Calculated properties

Formula	Space group	Case	Theory	Remark	Result
hexagonal Co	#194	self-supporting film (orientation (11-20), thickness 0.74 nm), 6 monolayers, 300 K, transport along [0001]	r2SCAN on rescaled PBEsol geometries	not checked against measurements	ballistic conductance per width (Fermi level shifted by -0.2 eV) 8.93 G₀/nm; ballistic conductance per width (Fermi level shifted by -0.1 eV) 9.99 G₀/nm; ballistic conductance per width (Fermi level shifted by +0.1 eV) 10.7 G₀/nm; ballistic conductance per width (Fermi level shifted by +0.2 eV) 10.7 G₀/nm
gas-phase ion-pair dissociation e⁻ + LaOF → LaO⁺ + F⁻ + e⁻	-	-	PBE0-D3(BJ)//ωB97X-D3(BJ)	not checked against measurements	thermochemical threshold energy at 0 K 8.07 eV